Computed values

| formula | symmetry | method | harmonic mean of the directional hole effective masses [m_e] |
|---|---|---|---|
| orthorhombic Sr2HfTiO6 (strontium hafnium titanium oxide) | Amm2, no. 38 | DFT (PBE) | 1.326 |